Simulation summary

compound & case & method & remark & ¹¹⁵In nuclear quadrupole coupling constant (C_Q) [MHz] \\
\hline
amorphous In-Ga-O with In:Ga = 2:1 & In atom (bonded to 5 O; to 6 O without the defect; 2.24 Å from the defect) at an O vacancy (charge 0; the missing O was bonded to 3 In; nearest metals In at 1.7 Å, In at 2.0 Å, In at 2.2 Å, In at 3.2 Å and In at 3.3 Å) & HSE06 on r2SCAN geometries & such values missed their lab check, which had only other elements; a learned potential made the glass; the sign means little, as η is near 1 & -238 \\